gold scandium oxide AuScO3 in Cmmm, #65 / r²SCAN shifted to the HSE06 gap / refractive index at long wavelengths 2.35 / electronic permittivity 5.50 / refractive index at 589 nm 2.55 / birefringence at long wavelengths 0.360 / birefringence at 589 nm 0.570 / onset of direct absorption at 1 per μm 2.44 eV
barium lead bromide BaPb2Br6 in P-31m, #162 / r²SCAN+rVV10 shifted to the HSE06 gap / refractive index at long wavelengths 1.99 / electronic permittivity 3.96 / refractive index at 589 nm 2.07 / birefringence at long wavelengths 0.022 / birefringence at 589 nm 0.025 / Abbe number 18